Calculated properties

| Crystal | Case | Method | Remark | Nearest-neighbor distance of Ba [Å] |
|---|---|---|---|---|
| one extra Ba atom in porous carbon-doped silicon oxide (SiCOH) with two methyl groups for each three Si | charge +1 e, most stable site in each amorphous cell, cell-averaged | DFT (r2SCAN) | this method missed its lab check; the glass is a bond-switching model | 2.80 |